trigonal SiGe₃ (P3m1) / HSE / computed band gap: 0.53 eV
monoclinic Ge₄SSe₂Te (Pm), +3% strain applied along the [010] axis / HSE06@PBE / computed band gap: 0.86 eV